Simulation summary

* Sc7Sn2N6 in P63/mmc: r²SCAN+rVV10 formation energy -1.87 eV/atom
* Nb3PtC2 in P63/mmc: DFT (PBEsol) volume 13.1 Å³/atom